Formula	Symmetry	Case	Theory	Remark	Result
trigonal silicon dioxide	P3_121	α-quartz structure, (0001)[-12-10] shear, all other stress components relaxed	HSE06 on r2SCAN geometries	the same calculation in r2SCAN missed its lab check; the functionals may not fail in the same way; the indices depend on the axes' setting, which may be turned 180° about c from the usual one; in r2SCAN an instability sets in before the peak	ideal shear strength (estimated at the r2SCAN peak strain) 7.11 GPa
initially bare bixbyite In2O3(111), after adsorbing 5.1 HCl per nm²	-	1.78 nm² cell	r2SCAN+rVV10	a rebuilt layer, which a real surface needn't reach	shift of the vacuum level from the unmodified surface, relative to the potential deep in the slab 0.55 eV
the gas-phase dissociative electron attachment e⁻ + Se(OMe)2 → Se(OMe)⁻ + OCH3	-	-	ωB97M-V//ωB97X-D3(BJ)	not checked against measurements	thermodynamic energy threshold E_thr at 0 K 0.55 eV
Tc + Te system (two neutral atoms in free space)	-	lowest-lying state found, measured from the free-atom dissociation limit	scalar-relativistic LDA	not checked against measurements	E_int at R = 0.8 Å 621.2 eV; E_int at R = 0.9 Å 390.7 eV; E_int at R = 1 Å 253.3 eV; E_int at R = 1.1 Å 165.9 eV; E_int at R = 1.2 Å 108.6 eV; E_int at R = 1.3 Å 70.56 eV
amorphous TiO2 with 4.1 OH/nm²	-	bis(ethylcyclopentadienyl)ruthenium adsorbed on a full inhibitor layer of bis(dimethylamino)dimethylsilane (bound by SiMe2(NMe2)2 + H* → SiC4H12N* + C2H7N; 2.0 per nm²), simulation cell cross-section 1.46 nm²	optB88-vdW//r2SCAN+rVV10	not checked against measurements; one patch of a glass that a learned potential made	molecular adsorption energy (negative if bound) -1.04 eV
amorphous InGaZnO4 (cooled at 3 K/ps)	-	O atom (neighbours Zn at 1.92 Å (which has 4 O), Zn at 1.94 Å (4 O), Zn at 2.12 Å (4 O), In at 2.12 Å (5 O)), defect-free, quenched sample 4	HSE06 ΔSCF on r2SCAN geometries	not checked against measurements; a learned potential made the glass	O 1s core-level binding energy shift relative to the O average in the defect-free film 0.19 eV
gaseous MoF2(OH)⁻	-	anion of: difluoro(hydroxo)molybdenum	ωB97M-V//ωB97X-D3(BJ)	a ground state's spin is unsure	spin multiplicity of the lowest electronic state 3
hydroxylated (-111) surface of monoclinic HfO2 with 2.3 terminal and 2.3 bridging OH groups per nm²	-	O atom (bonded to C, and to Hf of the surface; O-C 1.17 Å, O-surface Hf 2.49 Å; one of 2 alike) of intact adsorbed W(CO)6, adsorbate coverage of 0.76 per nm²	r2SCAN+rVV10	a bond of the surface opens	height h above the top non-H atom of the adsorbate-free slab 0.6 Å
freestanding (001)-oriented Hf0.5Zr0.5O2 thin film 3 cation layers thick, cut from the ferroelectric orthorhombic Pca2_1 phase	-	polar axis c, Hf and Zr in alternate planes, 1×2 cell, with 1 × (O²⁻ added on the positive face and O²⁻ taken off on the negative face) per 53 Å² cell, faces named by its polarization as cut	HSE06 on r2SCAN+rVV10 geometries	not checked against measurements	ΔE_bulk of the parent phase relative to the m-phase (P21/c) 67.1 meV per cation
CH3C(O)CHCHCHCH/Ru(0001)	-	-	rev-vdW-DF2	-	closest C(ads)–Ru(surf) contact 2.06 Å; closest H(ads)–Ru(surf) contact 1.96 Å; closest O(ads)–Ru(surf) contact 2.08 Å; longest C–C bond in the adsorbed species 1.50 Å; internal C-H bond length of the adsorbate 1.15 Å; internal C-O bond length of the adsorbate 1.31 Å
Na + As system (two neutral atoms in free space)	-	energies in the center-of-mass system, collision at zero impact parameter, lowest state found	scalar-relativistic MP2	not checked against measurements	distance of closest approach r_0 at E = 1000 eV 0.4485 Å; distance of closest approach r_0 at E = 3000 eV 0.2958 Å
α-PbO2-type TiO2 with 1 Be for Ti and 2 Sb for Ti in 8 formula units	-	lowest arrangement found, stress-free, space group P1	r2SCAN+rVV10	not checked against measurements; the α-PbO2-type cell is partly reconstructed; the α-PbO2-type cell's phonons weren't tested	shortest unit-cell edge 4.571 Å; middle lattice parameter 4.907 Å; largest lattice constant 5.573 Å; volume per formula unit 31.25 Å^3; maximum ionic displacement relative to the ideal sites 1.24 Å
surface reaction IrO(Me-amd)(ads) → IrO(ads) + Me-amd(ads) on Ir(111)	-	Me-amd: N,N'-dimethylacetamidinate	rev-vdW-DF2	this method puts whole depositions too far uphill	surface reaction energy ΔE, each adsorbate in its own cell -0.44 eV
wurtzite Al0.67Sc0.33N co-doped with Ti on 4.17% of cation sites and C on 4.17% of anion sites	-	cell relaxed to zero stress, single Al30Sc16Ti2C2N46 SQS, all units switched together via the layered hexagonal phase	r²SCAN	not checked against measurements	ferroelectric switching energy barrier 81.1 meV per formula unit; ΔE between final and initial polarization states, E_final − E_initial, with dopants kept on their original sites 9.3 meV per formula unit; P_sp (half the switching charge along c) 106.6 μC cm⁻²
amorphous multicomponent oxide with In, Ga and Zn cations in a mole ratio of 1:1:4	-	O atom (bonded to 1 In and 2 Zn at 1.90 to 2.07 Å), pristine, quenched model 4	LAK on r2SCAN geometries	such values missed their lab check; a learned potential made the glass	C_Q(¹⁷O) 4.33 MHz
amorphous multicomponent oxide with In, Ga and Zn cations in a mole ratio of 1:3:2	-	O atom (bonded to 3 Ga; 2.72 Å from the defect) at interstitial H (charge +1; as a hydroxyl; nearest metals Ga at 2.3 Å, Zn at 2.4 Å, Ga at 3.3 Å, Zn at 3.3 Å and Zn at 3.4 Å)	r²SCAN	not checked against measurements; a learned potential made the glass; without the cell's charged background, about 0.2 eV higher per unit of positive charge; with the core hole its sign may differ	O 1s binding energy shift in the initial-state approximation, relative to the O mean in the pristine film 0.65 eV; initial-state chemical shift of the O 1s XPS binding energy from the same atom's defect-free value 0.07 eV
tetragonal tantalum arsenide	I4_1md	-	PBEsol on rescaled r2SCAN geometries	not checked against measurements	area-normalised bulk conductance in the ballistic limit ([110] direction, 300 K) 0.0438 ×10¹⁵ S/m²
NdGaO3 perovskite	-	Pnma (No. 62), relaxed to zero stress	r2SCAN+rVV10	not checked against measurements	avg. bond distance for Nd 2.491 Å; min. Nd bond length 2.358 Å; effective coordination number of Nd 7.6; maximum deviation of neodymium from its ideal crystallographic position 0.25 Å; avg. bond distance for Ga 1.981 Å; min. Ga bond length 1.976 Å
removal of one chlorine atom from an isolated MoCl2 molecule to leave MoCl	-	-	ωB97M-V//ωB97X-D3(BJ)	not checked against measurements	bond dissociation energy at 0 K 3.94 eV
perovskite-phase SrTiO3 with Nb occupying 1 of the Ti sites and N occupying 1 of the O sites in 8 formula units	-	lowest-energy configuration found, zero stress, space group P1	DD-PBE0 on r2SCAN+rVV10 geometries	not checked against measurements	computed band gap E_g 3.14 eV
silicon	-	Au–C defect pair (Au_Si–C_Si), charge 0, spin 1/2, about Cs symmetry, nucleus: C with 3 Si at 1.93 Å and 1 Au at 2.23 Å, part of the defect, 4.08 Å from the atom with the most spin	r2SCAN on HSE06 geometries	-	spin density integrated over the atom's Voronoi cell 0.015 electrons
amorphous In-Zn oxide (In:Zn = 1:5)	-	Zn atom (bonded to 3 O; to 4 O without the defect; 2.65 Å from the defect) at an O vacancy (charge +2; the missing O was bonded to 4 Zn; nearest metals Zn at 2.1 Å, Zn at 2.5 Å, Zn at 2.6 Å, Zn at 2.7 Å and Zn at 3.7 Å)	LAK on r2SCAN geometries	such values missed their lab check; a learned potential made the glass; includes a lasting rearrangement of the glass	C_Q (e²qQ/h) of ⁶⁷Zn 49.8 MHz
InAs (F-43m) with Te on 3.7% of the As sites (6.6×10²⁰ cm⁻³)	-	periodic array of neutral dopants, at the undoped r2SCAN+rVV10 lattice, no spin-orbit coupling	r²SCAN	not checked against measurements; the sampled k-points may miss some valleys	ε_F − ε_c for the undoped host with a jellium background at matched electron concentration 1.343 eV
hexagonal silicon carbide	P6_3mc	(0001) cleavage with H occupying interstitial sites on the fracture plane, polytype 4H, H areal density 12.2 atoms/nm² (1 per primitive in-plane cell), uncharged cell, interlayer spacing 1.89 Å at the cut, Si and C terminations on opposite sides	r2SCAN+rVV10 on r2SCAN geometries	not checked against measurements; may depend on the slab's thickness; the guests by themselves already part the crystal	relaxed ΔW_sep per H atom (bulk-to-surface E_seg, negative if embrittling) -3.62 eV; relative change in relaxed cleavage energy compared with the pristine crystal -95.2 %; energy per unit cross-sectional area to cleave into two relaxed surfaces 0.358 J/m^2
MnP-type NiSi(010) roughened by a half-monolayer strip of its own atoms between two straight steps	-	steps about 11.1 Å apart, 114 Å² surface cell	PBEsol + Boltzmann transport	the same calculation in r2SCAN missed its lab check on pure metals; the bare face reconstructs in this cell	diffusivity of surface scattering, 1 - p (0 if perfectly specular) 0.695; current-direction-averaged slope of film resistivity versus inverse thickness per surface, thick-film limit 15.12 μΩ cm nm; thickness times the resistivity added by one surface of a thick film, for [100] current running along the steps 8.40 μΩ cm nm; surface-induced resistivity increment times thickness, Δρ_s·d, per surface (thick film, transport along [001], perpendicular to the steps) 21.97 μΩ cm nm
amorphous indium gallium oxide with an atomic In:Ga ratio of 1:2	-	Ga atom (bonded to 5 O; 3.52 Å from the defect) at interstitial H (charge +1; as a hydroxyl; nearest metals Ga at 2.5 Å, Ga at 2.5 Å, Ga at 2.7 Å, Ga at 3.3 Å and Ga at 3.5 Å)	LAK on r2SCAN geometries	such values missed their lab check; a learned potential made the glass; the sign means little, as η is near 1	⁷¹Ga quadrupolar coupling constant C_Q 23.0 MHz
Sb + W system (two neutral atoms in free space)	-	lowest-lying state found, measured from the free-atom dissociation limit	scalar-relativistic r2SCAN	not checked against measurements	E_int at R = 0.4 Å 8261.9 eV; E_int at R = 0.45 Å 5703.5 eV; E_int at R = 0.5 Å 4065.0 eV; E_int at R = 0.6 Å 2217.6 eV; E_int at R = 0.7 Å 1268.8 eV; E_int at R = 0.8 Å 747.0 eV
Langmuir–Hinshelwood step Al(CH3)3F* + MoF4* → Al(CH3)2F* + Mo(CH3)F4* on Mo(110)	-	-	harmonic transition-state theory on optB88-vdW//rev-vdW-DF2	the same calculation in rev-vdW-DF2 missed its lab check on barriers	log10 of the forward rate constant in site⁻¹ s⁻¹ at 200 °C and unit coverages 1.2; log10 of the forward rate constant in site⁻¹ s⁻¹ at 300 °C and unit coverages 3.2; log10 of the forward rate constant in site⁻¹ s⁻¹ at 400 °C and unit coverages 4.5
ferroelectric orthorhombic zirconium oxide	-	interstitial Co (Co_i)	r²SCAN	this charge state isn't settled	net atomic charge of Co from Bader analysis, defect charge state +2 1.08 e
alpha-aluminum trifluoride	R-3c	interstitial Ta (Ta_i)	HSE	a lower state may be missing; this method missed its lab check	most positive stable charge state 5 e; minimum stable charge state -2 e
amorphous indium gallium oxide with an atomic In:Ga ratio of 1:1	-	O atom (bonded to 2 In and 1 Ga; 2.91 Å from the defect) at an O vacancy holding two H (charge 0; as two H on metals; the missing O was bonded to 1 In and 2 Ga; nearest metals Ga at 1.9 Å, Ga at 2.0 Å, In at 2.2 Å, In at 3.5 Å and Ga at 3.7 Å)	r²SCAN	not checked against measurements; a learned potential made the glass; with the core hole its sign may differ	O 1s binding energy shift in the initial-state approximation, relative to the O mean in the pristine film 0.09 eV; initial-state chemical shift of the O 1s XPS binding energy from the same atom's defect-free value -0.05 eV
CH2C(O)CHC(CH2)O adsorbed on Rh(111)	-	-	rev-vdW-DF2	-	net charge of the adsorbed species by Bader analysis -0.78 e; adsorption-induced work function shift Δφ for a surface area of 1.01 nm² per adsorbate -0.39 eV; highest unscaled harmonic adsorbate frequency ω_max 3107 1/cm